Calculated properties

1. ordered In0.4Ga0.6P0.8Sb0.2 [Cm], -2.4% uniaxial deformation along [010]: DFT-PBEsol reciprocal of the direction-averaged inverse hole effective mass 0.118 m_e, strain energy per atom 4.594 meV/atom, uniaxial stress (+ tensile, − compressive) -2.570 GPa
2. LuNbO4 [I41/amd]: N12 reciprocal of the direction-averaged inverse hole effective mass 1.514 m_e, 50th-percentile optical transition energy 8.273 eV
3. beta-O, +2% (0001) biaxial strain: HSEsol (remark: doubtful) reciprocal of the direction-averaged inverse hole effective mass 5.104 m_e
4. BaPbHf2O6 [Pmm2], shear strain of +4.5% between the [001] and [010] directions: DFT-r2SCAN (remark: doubtful) reciprocal of the direction-averaged inverse hole effective mass 1.625 m_e
5. Be2CuAlTe4 [I-42m]: MS2 reciprocal of the direction-averaged inverse hole effective mass 0.346 m_e
6. SrZn2F6 [C2/m]: DFT-PBEsol (remark: doubtful) reciprocal of the direction-averaged inverse hole effective mass 5.335 m_e
7. LiHfRhGe [F-43m]: vdW-DF-C09 (remark: doubtful) reciprocal of the direction-averaged inverse hole effective mass 0.618 m_e
8. YGaAl2N4 [C2/m], same cell size and shape as InGaAl2N4: DFT-PBEsol reciprocal of the direction-averaged inverse hole effective mass 0.514 m_e
9. LaSH [P-6m2]: SCAN+rVV10 reciprocal of the direction-averaged inverse hole effective mass 0.458 m_e
10. ordered Mg0.25Cd0.25Zn0.5Se0.5S0.5 [Cm]: DFT-PBEsol reciprocal of the direction-averaged inverse hole effective mass 0.428 m_e, polycrystalline shear modulus in the Voigt-Reuss-Hill approximation 21.19 GPa, E_VRH 56.91 GPa, isotropic Poisson ratio (VRH) 0.343, polycrystalline longitudinal sound velocity 4.476 km s⁻¹
11. Be2CuScTe4 [Aem2]: DFT-r2SCAN (remark: doubtful) reciprocal of the direction-averaged inverse hole effective mass 0.938 m_e
12. NbAsO5 [P4/nmm]: DFT-r2SCAN (remark: doubtful) reciprocal of the direction-averaged inverse hole effective mass 2.281 m_e
13. ordered Mg0.5Cd0.5S [P3m1], +2% biaxial strain in (10-10), no Poisson relaxation: DFT (LDA) reciprocal of the direction-averaged inverse hole effective mass 0.482 m_e, strain energy per atom 7.812 meV/atom, mean in-plane normal stress in the tension-positive convention 2.621 GPa
14. Cs2Te3 [Cmc2_1], +1% uniaxial deformation along [100]: DFT-r2SCAN reciprocal of the direction-averaged inverse hole effective mass 1.296 m_e, strain energy per atom 0.192 meV/atom, uniaxial stress (+ tensile, − compressive) 0.150 GPa
15. Pb4BeS4Te [I4/m]: DFT-r2SCAN reciprocal of the direction-averaged inverse hole effective mass 0.443 m_e
16. rhombohedral S, +0.75% (0001) biaxial strain: DFT (LDA) reciprocal of the direction-averaged inverse hole effective mass 1.817 m_e, strain energy per atom 0.326 meV/atom, mean in-plane normal stress in the tension-positive convention 0.397 GPa